RuGe (space group R-3m) was studied in r²SCAN, where its density of states within about 0.2 eV of the Fermi energy equals 1.190 states/eV per atom, its Fermi-surface average of v_F equals 2.896 10⁵ m/s, its ħω_p (directional average) equals 5.231 eV, its in-plane Drude plasma frequency equals 5.609 eV, its ħω_p,c equals 4.380 eV and its bulk resistivity × MFP, directional mean equals 6.846 10⁻¹⁶ Ω m².